Simulation summary

* hexagonal KCd2 in P6_3/mmc, no. 194: r2SCAN meta-GGA net magnetization 0.00 μB per atom
* tetragonal CsRh2As2 in I4/mmm, no. 139: r2SCAN meta-GGA net magnetization 0.00 μB per atom
* orthorhombic LuSe3 in Cmcm, no. 63: DFT (PBE) net magnetization 0.00 μB per atom
* rhombohedral YTaC2 in R-3m, no. 166: r2SCAN meta-GGA net magnetization 0.00 μB per atom
* LaNiGe in I41md: r2SCAN meta-GGA net magnetization 0.00 μB per atom
* hexagonal YCo5 in P6/mmm, no. 191: r2SCAN meta-GGA net magnetization 1.32 μB per atom [measured: saturation moment per atom 1.37 μB (CaCu5 type, 1.4 K)]
* tetragonal Be2SiS4 in I-42m, no. 121: r2SCAN meta-GGA net magnetization 0.00 μB per atom
* tetragonal CaMgGe in P4/nmm, no. 129: r2SCAN+rVV10 net magnetization 0.00 μB per atom
* tetragonal LiSrBi2I in P4/nmm, no. 129: rev-vdW-DF2 net magnetization 0.00 μB per atom
* rhombohedral potassium lutetium sulfide in R-3m, no. 166: HSE06+D3 net magnetization 0.00 μB per atom
* monoclinic gallium oxide in Cc, no. 9: DFT (PBEsol) net magnetization 0.00 μB per atom
* chalcopyrite zinc tin arsenide: r2SCAN meta-GGA net magnetization 0.00 μB per atom
* cubic LiIr2Ge in Fm-3m, no. 225: r2SCAN meta-GGA net magnetization 0.00 μB per atom
* KCu2GaS3 in Ama2: r2SCAN meta-GGA net magnetization 0.00 μB per atom
* monoclinic ScTaO3F2 in Cc, no. 9: r2SCAN meta-GGA net magnetization 0.00 μB per atom
* orthorhombic potassium tetrabromogallate in Ama2, no. 40: r2SCAN+rVV10 net magnetization 0.00 μB per atom